Calculated properties

compound & system & theory & remark & result \\
\hline
heavily sulfur-doped AlP (F-43m, 1.5×10²¹ dopant atoms/cm³ on 6.25% of the phosphorus sites) & periodic neutral impurities, r2SCAN lattice of the undoped host, spin-orbit coupling neglected & TASK on r²SCAN geometries & the same calculation in HSE06 missed its lab check & computed change in Eg on adding as many electrons to the undoped host in jellium -0.093 eV; optical effective mass m*_opt of the dopant-free host with as many extra electrons and a uniform neutralizing background 0.427 m_e; unscreened plasma frequency of the undoped host with the same number of electrons in a jellium background 2.22 eV \\
InAs (F-43m) at a substitutional Sn doping level of 5.6×10²⁰ cm⁻³ (As-site dopant fraction x = 3.12%) & neutral dopants in a periodic supercell, lattice constants fixed at the undoped r2SCAN+rVV10 values, without SOC & LAK on r²SCAN geometries & the same calculation in HSE06 missed its lab check & computed Eg(charged) − Eg(neutral) for the undoped host with as many holes in jellium 0.005 eV; blue shift of the absorption edge of the undoped host at the same hole concentration in jellium 0.357 eV; optical mass m_opt with the acceptors replaced by host atoms and jellium at the same hole count 0.492 m_e; unscreened plasma energy of the undoped host at the same hole concentration with a jellium background 1.25 eV \\
hafnium-doped α-Ga₂O₃ (R-3c), 3.12% Ga-site substitution, 1.3×10²¹ cm⁻³ & periodic neutral impurities, r2SCAN lattice of the undoped host, spin-orbit coupling neglected & LAK on r²SCAN geometries & the same calculation in HSE06 missed its lab check & computed change in Eg on adding as many electrons to the undoped host in jellium -0.014 eV; optical effective mass m*_opt of the dopant-free host with as many extra electrons and a uniform neutralizing background 0.438 m_e; unscreened plasma frequency of the undoped host with the same number of electrons in a jellium background 2.02 eV \\
AlP (F-43m) at a substitutional S doping level of 7.6×10²⁰ cm⁻³ (P-site dopant fraction x = 3.12%) & periodic neutral impurities, r2SCAN lattice of the undoped host, spin-orbit coupling neglected & r²SCAN & the same calculation in HSE06 missed its lab check & computed change in Eg on adding as many electrons to the undoped host in jellium -0.011 eV; optical effective mass m*_opt of the dopant-free host with as many extra electrons and a uniform neutralizing background 0.421 m_e; unscreened plasma frequency of the undoped host with the same number of electrons in a jellium background 1.58 eV \\